compound, symmetry, case, theory, remark, result, measured
intermetallic MoRu₆, C2/m, biaxially strained by -0.8% in the (001) plane, r2SCAN, -, lattice constant a 8.485 Å; lattice constant b 3.776 Å; lattice constant c 6.082 Å; density 12.10 g/cm³; mean distance to the nearest neighbour 2.664 Å; shortest distance from Mo to its first shell of neighbours 2.687 Å, -
potassium indium sulfide KInS₂, Pna2₁, -, PBEsol, -, calculated band gap 2.1 eV, -
intermetallic Mn₃Al₂Sn, Cmmm, -, PBEsol, without LO-TO splitting, top optical phonon 348 cm⁻¹, -
intermetallic Ru₉Pt, P6̄m2, under 10 GPa pressure, PBEsol, -, calculated band gap 0.0 eV, -
SrPb₄Se₄S, Immm, "(100) plane strained biaxially by -3%, remaining dimensions unchanged", PBEsol, doubtful, hole mass (harmonic mean over directions) 0.163 m_e, -
gallium cobalt fluoride GaCoF₆, R3̄, uniaxial strain ε = -1.5% along [0001], r2SCAN, -, mean transverse strain 0.755 %, -
intermetallic LaPtAuAl₂, P4/nmm, -, PBEsol, -, density of states within about 0.2 eV of the Fermi level 0.625 states/eV per atom, -
A15 V₃Pd, -, uniaxial strain ε = +1.5% along [111], WC, -, density of states within about 0.2 eV of the Fermi level 1.616 states/eV per atom, -
B₂AsBi, R3m, -, revPBE0, -, volume 17 Å³ per atom, -
Zr9Mo4Fe, P63/mmc, -, PBE, -, net moment 0.0 μB per atom, -
niobium tantalum vanadium nitride Nb₃TaVN₅, Cm, biaxially strained by -1% in the (001) plane, r2SCAN, -, volume 10 Å³ per atom, -
hexagonal graphite (carbon), -, uniaxial strain ε = +0.75% along [11̄00], r2SCAN+rVV10, -, lattice constant a 2.471 Å; lattice constant c 6.655 Å; density 2.278 g/cm³; mean distance to the nearest neighbour 1.421 Å; shortest distance from C to its first shell of neighbours 1.421 Å; longest distance from C to its first shell of neighbours 1.428 Å, "C (graphite, P63/mmc): a = 2.461, c = 6.709 Å (undoped, well-annealed natural graphite); unstrained C (graphite, P63/mmc): density 2.267 g/cm³ (288 K, natural mineral)"